Computed values

Crystal	Space group	System	Functional	Remark	Result
Ir	Fm-3m	C-F pair (interstitial C and F off-centre on a vacant Ir site), 108-site supercell, 4.77 Å apart, sharing no host neighbours, C beside 6 Ir, F beside 3 Ir	DFT-r2SCAN	not checked against measurements; may include binding to the vacancy beside F; the interaction reaches far, so further shells and periodic images may matter	binding energy E_b (positive values indicate an attractive interaction) 0.130 eV
Ru	P63/mmc	Cl-H pair (Cl off-centre on a vacant Ru site and interstitial H), 96-site supercell, 2.37 Å apart, sharing no host neighbours, Cl beside 3 Ru, H beside 5 Ru	DFT-r2SCAN	not checked against measurements; may include binding to the vacancy beside Cl	binding energy E_b (positive values indicate an attractive interaction) 0.326 eV
one Cl atom on free-standing monolayer 1H-MoS2 with two S vacancies, one in each face and as close as they can be	-	-	HSE06-D3(BJ) on r²SCAN+rVV10 geometries	barely checked against measurements	atomic binding energy at the strongest binding site (free-atom reference, exothermic positive) 4.17 eV; deepest-site energy referenced to half the gas-phase Cl2 energy, negative if favorable -2.85 eV; change in adsorption energy from the pristine sheet to the deepest site, negative if more strongly bound -3.37 eV
single Re atom on free-standing ML 1H-MoS2 with a pair of nearest-neighbour vacant S columns	-	-	r²SCAN+rVV10	this method missed its lab check; at its deepest site the atom has taken the place of one Mo, which it pushed off	E_sheet + E_free atom − E_sheet+atom at the most stable site 5.91 eV; lowest-energy-site energy with respect to bulk rhenium 2.05 eV; lowest-energy-site energy with respect to an adatom on the pristine monolayer -4.22 eV
one Zn atom on suspended single-layer 1H-WSe2 with a vacancy cluster of one W plus its six nearest-neighbour Se atoms	-	-	r²SCAN+rVV10	this method missed its lab check; the empty opening is metastable	E_sheet + E_free atom − E_sheet+atom at the most stable site 3.52 eV; lowest-energy-site energy with respect to bulk zinc -1.84 eV; lowest-energy-site energy with respect to an adatom on the pristine monolayer -3.34 eV
Mo	Im-3m	Mn_Mo + H_i defect complex, 108-site cell, d_pair = 3.62 Å, 1 host neighbor in common, CN(H–Mo) = 4	DFT-r2SCAN	not checked against measurements; the functionals find different magnetic states; this functional magnetizes the host in some of these cells, perhaps spuriously	binding energy E_b (positive values indicate an attractive interaction) 0.041 eV
NiSi	Pnma	defect pair formed by two off-centre N-on-Ni substitutionals, MnP type structure, 96-site supercell, 2.60 Å apart, on lattice sites 2.65 Å apart, sharing no host neighbours, one N beside 3 Si, one N beside 3 Si and 1 Ni	PBEsol on rescaled r²SCAN geometries	not checked against measurements; may include binding to the vacancy beside N; the interaction reaches far, so further shells and periodic images may matter	binding energy E_b (positive values indicate an attractive interaction) 1.554 eV
Sc (single atom) / free-standing pristine 1L 1T-HfSe2	-	-	HSE06+rVV10 on r²SCAN+rVV10 geometries	the same calculation in r2SCAN+rVV10 missed its lab check; may not be converged	E_sheet + E_free atom − E_sheet+atom at the most stable site 3.56 eV; E_TS − E_free atom for penetration through the sheet -1.05 eV
Al	Fm-3m	Ti_Al–F_Al pair (with F off-center), cell with 108 lattice sites, actual separation 3.61 Å, nominal site separation 4.88 Å, 2 bridging host atoms, F 3-fold coordinated to Al	RPBE on rescaled r²SCAN geometries	the same calculation in r2SCAN missed its lab check on indium's pairs in Cu and Ag; may include binding to the vacancy beside F; the interaction reaches far, so further shells and periodic images may matter; may not be converged with the k-mesh	binding energy E_b (positive values indicate an attractive interaction) 0.049 eV
one scandium atom on an unsupported 1T-HfS2 monolayer with two sulfur vacancies, one on each side, at the closest possible distance	-	-	RPBE on r²SCAN+rVV10 geometries	the same calculation in r2SCAN+rVV10 missed its lab check; a site away from the opening is lower	E_sheet + E_free atom − E_sheet+atom at the most stable site 4.03 eV; lowest-energy-site energy with respect to an adatom on the pristine monolayer -0.22 eV
single Sc atom on freestanding GaSe monolayer with one Se vacancy in the top Se layer	-	-	r²SCAN+rVV10	this method missed its lab check; a lower state that displaces an atom of the sheet isn't counted	E_sheet + E_free atom − E_sheet+atom at the most stable site 3.96 eV; lowest-energy-site energy with respect to bulk scandium 0.23 eV; lowest-energy-site energy with respect to an adatom on the pristine monolayer -1.48 eV
RuAl	Pm-3m	Mn-Mn pair (Mn on Al's site), CsCl type structure, 108-site supercell, 4.23 Å apart, on lattice sites 4.22 Å apart, sharing 2 host neighbours, antiparallel moments	DFT-r2SCAN	not checked against measurements; the lone Mn would take another site where the host is poor in Ru	binding energy E_b (positive values indicate an attractive interaction) -0.004 eV